MoSSe (No. 44) was studied in PBE+D3(BJ) (remark: doubtful), where its average electron effective mass equals 0.54 m_0.
Zn3SeTe2 (No. 156) was studied in PBEsol+D3, where its average electron effective mass equals 0.09 m_0.
Within LDA, Ga6In2P6SbAs (No. 1) is found to have an average electron effective mass of 0.06 m_0.
InGaAl2O6 (R3) was studied in PBEsol, where its average electron effective mass equals 0.29 m_0.